* ordered Mg0.75Zn0.25S in #166, (11-20) surface, slab thickness = 9.1 Å: PBEsol surface energy 0.94 J/m2
* ordered Ta0.25Nb0.75 in #225, (110) surface, slab thickness = 6.9 Å: PBE (remark: doubtful: it includes the strain energy of another functional's geometry) surface energy 2.15 J/m2
* PbZnO2 in #11, (010) surface, slab thickness = 16.5 Å: optB86b-vdW+U (remark: doubtful: it includes the strain energy of another functional's geometry) surface energy 0.44 J/m2
* Ti2SeS in Imm2, (100) surface, 9.9 Å film: PBEsol surface energy 1.69 J/m2
* Ti2AgIn in #99, (110) surface, slab thickness = 9.3 Å: optB88-vdW (remark: doubtful: it includes the strain energy of another functional's geometry) surface energy 1.26 J/m2
* CaGaGeH in #156, (11-20) surface, slab thickness = 4.2 Å: SevenNet-l3i5 (machine-learned potential) surface energy 0.68 J/m2
* MnFeNi in #156, (11-20) surface, slab thickness = 6.1 Å: PBE (remark: doubtful: it includes the strain energy of another functional's geometry) surface energy 2.85 J/m2
* LiCd in #227, (311) surface, slab thickness = 7.8 Å: BLYP (remark: doubtful: it includes the strain energy of another functional's geometry) surface energy 0.39 J/m2
* TaWMo in #42, (100) surface, slab thickness = 6.4 Å: PET-OMat-S (machine-learned potential) surface energy 3.36 J/m2
* Ba2SrSi6 in P-3m1, (11-20) surface, 8.0 Å film: PET-OMat-S (machine-learned potential) surface energy 0.50 J/m2
* ordered Sr0.25Ca0.75O in #12, (010) surface, slab thickness = 8.6 Å: PBE+D3 (remark: doubtful: it includes the strain energy of another functional's geometry) surface energy 1.70 J/m2
* B20 CoSi in P213, (001) surface, 4.4 Å film: revPBE (remark: doubtful: it includes the strain energy of another functional's geometry) surface energy 1.71 J/m2